Calculated properties

Zn3BeS4 (P-43m), temperature: 300 by r²SCAN → κL along the highest-κ direction at 300 K (r2SCAN, BTE) 17.96 W m-1 K-1, lattice contribution to the thermal conductivity at 300 K (directional average, single isotope per element, r2SCAN + BTE) 19.32 W m-1 K-1, τ_4ph⁻¹/τ_tot⁻¹ for heat-carrying modes (r2SCAN-BTE, T = 300 K) 9.2 %, phonon mean free path at 50% cumulative lattice thermal conductivity at 300 K (BTE, r2SCAN) 157.2 nm, lattice thermal conductivity along the a axis at 300 K from the Boltzmann transport equation with r2SCAN 17.96 W m-1 K-1, b-axis lattice thermal conductivity at 300 K from the Boltzmann transport equation with r2SCAN 17.96 W m-1 K-1
ordered PbZr0.25Ti0.75O3 (I4mm) by r²SCAN → κL along the highest-κ direction at 300 K (r2SCAN, BTE) 2.37 W m-1 K-1
Y4Pt4O13 (Imm2), temperature: 300, grain: 50 by r²SCAN → κL along the highest-κ direction at 300 K (r2SCAN, BTE) 13.26 W m-1 K-1, lattice contribution to the thermal conductivity at 300 K (directional average, single isotope per element, r2SCAN + BTE) 12.90 W m-1 K-1, τ_4ph⁻¹/τ_tot⁻¹ for heat-carrying modes (r2SCAN-BTE, T = 300 K) 4.0 %, phonon mean free path at 50% cumulative lattice thermal conductivity at 300 K (BTE, r2SCAN) 165.8 nm, lattice thermal conductivity along the a axis at 300 K from the Boltzmann transport equation with r2SCAN 13.26 W m-1 K-1, b-axis lattice thermal conductivity at 300 K from the Boltzmann transport equation with r2SCAN 12.52 W m-1 K-1
Ag2MgGeTe4 (I-42m), temperature: 300 by r²SCAN+rVV10 → κL along the highest-κ direction at 300 K (r2SCAN, BTE) 1.00 W m-1 K-1, lattice contribution to the thermal conductivity at 300 K (directional average, single isotope per element, r2SCAN + BTE) 0.90 W m-1 K-1, τ_4ph⁻¹/τ_tot⁻¹ for heat-carrying modes (r2SCAN-BTE, T = 300 K) 27.0 %, phonon mean free path at 50% cumulative lattice thermal conductivity at 300 K (BTE, r2SCAN) 10.6 nm, lattice thermal conductivity along the a axis at 300 K from the Boltzmann transport equation with r2SCAN 1.00 W m-1 K-1, b-axis lattice thermal conductivity at 300 K from the Boltzmann transport equation with r2SCAN 1.00 W m-1 K-1
alpha-B2O3 (P3121) by r²SCAN → κL along the highest-κ direction at 300 K (r2SCAN, BTE) 10.98 W m-1 K-1
AlGe2Si2As (Imm2), temperature: 300 by r²SCAN → κL along the highest-κ direction at 300 K (r2SCAN, BTE) 83.56 W m-1 K-1, lattice contribution to the thermal conductivity at 300 K (directional average, single isotope per element, r2SCAN + BTE) 83.60 W m-1 K-1, τ_4ph⁻¹/τ_tot⁻¹ for heat-carrying modes (r2SCAN-BTE, T = 300 K) 13.3 %, phonon mean free path at 50% cumulative lattice thermal conductivity at 300 K (BTE, r2SCAN) 516.4 nm, lattice thermal conductivity along the a axis at 300 K from the Boltzmann transport equation with r2SCAN 83.56 W m-1 K-1, b-axis lattice thermal conductivity at 300 K from the Boltzmann transport equation with r2SCAN 52.64 W m-1 K-1
LiCu2VS4 (P-42m), temperature: 300 by r²SCAN → κL along the highest-κ direction at 300 K (r2SCAN, BTE) 10.05 W m-1 K-1, lattice contribution to the thermal conductivity at 300 K (directional average, single isotope per element, r2SCAN + BTE) 8.06 W m-1 K-1, τ_4ph⁻¹/τ_tot⁻¹ for heat-carrying modes (r2SCAN-BTE, T = 300 K) 15.6 %, phonon mean free path at 50% cumulative lattice thermal conductivity at 300 K (BTE, r2SCAN) 80.3 nm, lattice thermal conductivity along the a axis at 300 K from the Boltzmann transport equation with r2SCAN 10.05 W m-1 K-1, b-axis lattice thermal conductivity at 300 K from the Boltzmann transport equation with r2SCAN 10.05 W m-1 K-1
MgGa2Si2As4 (C2/m), temperature: 300 by r²SCAN+rVV10 → κL along the highest-κ direction at 300 K (r2SCAN, BTE) 7.14 W m-1 K-1, lattice contribution to the thermal conductivity at 300 K (directional average, single isotope per element, r2SCAN + BTE) 5.69 W m-1 K-1, τ_4ph⁻¹/τ_tot⁻¹ for heat-carrying modes (r2SCAN-BTE, T = 300 K) 8.8 %, phonon mean free path at 50% cumulative lattice thermal conductivity at 300 K (BTE, r2SCAN) 34.5 nm, lattice thermal conductivity along the a axis at 300 K from the Boltzmann transport equation with r2SCAN 2.92 W m-1 K-1, b-axis lattice thermal conductivity at 300 K from the Boltzmann transport equation with r2SCAN 7.14 W m-1 K-1
BCT-zinc oxide, temperature: 300 by r²SCAN → κL along the highest-κ direction at 300 K (r2SCAN, BTE) 28.84 W m-1 K-1, lattice contribution to the thermal conductivity at 300 K (directional average, single isotope per element, r2SCAN + BTE) 27.53 W m-1 K-1, τ_4ph⁻¹/τ_tot⁻¹ for heat-carrying modes (r2SCAN-BTE, T = 300 K) 12.5 %, phonon mean free path at 50% cumulative lattice thermal conductivity at 300 K (BTE, r2SCAN) 88.8 nm, lattice thermal conductivity along the a axis at 300 K from the Boltzmann transport equation with r2SCAN 24.26 W m-1 K-1, b-axis lattice thermal conductivity at 300 K from the Boltzmann transport equation with r2SCAN 24.26 W m-1 K-1; vs lab value: ZnO (wurtzite, P63mc): thermal conductivity = 60 W/(m K) (in the basal plane)
Ba5Nb4O15 (P-3m1) by r²SCAN → κL along the highest-κ direction at 300 K (r2SCAN, BTE) 2.92 W m-1 K-1
BSeCl (P63mc), temperature: 300, grain: 20 by r²SCAN+rVV10 → κL along the highest-κ direction at 300 K (r2SCAN, BTE) 26.00 W m-1 K-1, lattice contribution to the thermal conductivity at 300 K (directional average, single isotope per element, r2SCAN + BTE) 19.31 W m-1 K-1, τ_4ph⁻¹/τ_tot⁻¹ for heat-carrying modes (r2SCAN-BTE, T = 300 K) 7.1 %, phonon mean free path at 50% cumulative lattice thermal conductivity at 300 K (BTE, r2SCAN) 39.6 nm, lattice thermal conductivity along the a axis at 300 K from the Boltzmann transport equation with r2SCAN 26.00 W m-1 K-1, b-axis lattice thermal conductivity at 300 K from the Boltzmann transport equation with r2SCAN 26.00 W m-1 K-1
TaBO4 (I41/amd), temperature: 300, grain: 1000 by r²SCAN → κL along the highest-κ direction at 300 K (r2SCAN, BTE) 51.97 W m-1 K-1, lattice contribution to the thermal conductivity at 300 K (directional average, single isotope per element, r2SCAN + BTE) 46.24 W m-1 K-1, τ_4ph⁻¹/τ_tot⁻¹ for heat-carrying modes (r2SCAN-BTE, T = 300 K) 2.3 %, phonon mean free path at 50% cumulative lattice thermal conductivity at 300 K (BTE, r2SCAN) 188.5 nm, lattice thermal conductivity along the a axis at 300 K from the Boltzmann transport equation with r2SCAN 43.14 W m-1 K-1, b-axis lattice thermal conductivity at 300 K from the Boltzmann transport equation with r2SCAN 43.14 W m-1 K-1
Be5PoTe4 (R3m), temperature: 300 by r²SCAN+rVV10 → κL along the highest-κ direction at 300 K (r2SCAN, BTE) 52.06 W m-1 K-1, lattice contribution to the thermal conductivity at 300 K (directional average, single isotope per element, r2SCAN + BTE) 64.66 W m-1 K-1, τ_4ph⁻¹/τ_tot⁻¹ for heat-carrying modes (r2SCAN-BTE, T = 300 K) 9.4 %, phonon mean free path at 50% cumulative lattice thermal conductivity at 300 K (BTE, r2SCAN) 135.0 nm, lattice thermal conductivity along the a axis at 300 K from the Boltzmann transport equation with r2SCAN 52.06 W m-1 K-1, b-axis lattice thermal conductivity at 300 K from the Boltzmann transport equation with r2SCAN 52.06 W m-1 K-1
Heusler Ru2TiSn (Fm-3m), temperature: 300 by r²SCAN → κL along the highest-κ direction at 300 K (r2SCAN, BTE) 19.81 W m-1 K-1, lattice contribution to the thermal conductivity at 300 K (directional average, single isotope per element, r2SCAN + BTE) 24.41 W m-1 K-1, τ_4ph⁻¹/τ_tot⁻¹ for heat-carrying modes (r2SCAN-BTE, T = 300 K) 5.1 %, phonon mean free path at 50% cumulative lattice thermal conductivity at 300 K (BTE, r2SCAN) 32.1 nm, lattice thermal conductivity along the a axis at 300 K from the Boltzmann transport equation with r2SCAN 19.81 W m-1 K-1, b-axis lattice thermal conductivity at 300 K from the Boltzmann transport equation with r2SCAN 19.81 W m-1 K-1
MgSc2O4 (Fd-3m) by r²SCAN → κL along the highest-κ direction at 300 K (r2SCAN, BTE) 23.13 W m-1 K-1, ratio of lattice thermal conductivity to coefficient of linear thermal expansion at 300 K (r2SCAN) 3.42 MW/m
K2SiS4 (P-1), temperature: 300 by r²SCAN → κL along the highest-κ direction at 300 K (r2SCAN, BTE) 0.73 W m-1 K-1, lattice contribution to the thermal conductivity at 300 K (directional average, single isotope per element, r2SCAN + BTE) 0.61 W m-1 K-1, τ_4ph⁻¹/τ_tot⁻¹ for heat-carrying modes (r2SCAN-BTE, T = 300 K) 16.1 %, phonon mean free path at 50% cumulative lattice thermal conductivity at 300 K (BTE, r2SCAN) 10.1 nm, lattice thermal conductivity along the a axis at 300 K from the Boltzmann transport equation with r2SCAN 0.59 W m-1 K-1, b-axis lattice thermal conductivity at 300 K from the Boltzmann transport equation with r2SCAN 0.56 W m-1 K-1
CaZn2As2 (P-3m1), temperature: 300 by r²SCAN → κL along the highest-κ direction at 300 K (r2SCAN, BTE) 5.32 W m-1 K-1, lattice contribution to the thermal conductivity at 300 K (directional average, single isotope per element, r2SCAN + BTE) 4.71 W m-1 K-1, τ_4ph⁻¹/τ_tot⁻¹ for heat-carrying modes (r2SCAN-BTE, T = 300 K) 7.6 %, phonon mean free path at 50% cumulative lattice thermal conductivity at 300 K (BTE, r2SCAN) 38.6 nm, lattice thermal conductivity along the a axis at 300 K from the Boltzmann transport equation with r2SCAN 5.32 W m-1 K-1, b-axis lattice thermal conductivity at 300 K from the Boltzmann transport equation with r2SCAN 5.32 W m-1 K-1